* Li4Ge3 (C2/m, no. 12): r2SCAN heat of formation -0.27 eV atom⁻¹
* AgPd2Se3 (P-3m1, no. 164): r²SCAN+rVV10 heat of formation -0.31 eV atom⁻¹
* barium cobalt orthosilicate (P6_3, no. 173): r²SCAN+U+rVV10 heat of formation -2.71 eV atom⁻¹
* Ca4SeS3 (Pm-3m, no. 221): r2SCAN heat of formation -2.41 eV atom⁻¹